Calculated properties

Formula & Space group & System & Method & Remark & E$_{surf}$ [J/m^2] \\
\hline
CsCl-type CsI & Pm-3m & (110) surface, 12.7 Å film & DFT-PBEsol & - & 0.13 \\
Cd2SeS & Pmn21 & (100) surface, 4.3 Å film & revTPSS & doubtful: it includes the strain energy of another functional's geometry & 0.26 \\
(100) TaNbN$_2$ surface & Imm2 & 8.7 Å thick layer & DFT-PBEsol & - & 3.57 \\
(001) B1 SrO surface & - & 13.0 Å thick layer & DFT-PBE & - & 0.51 \\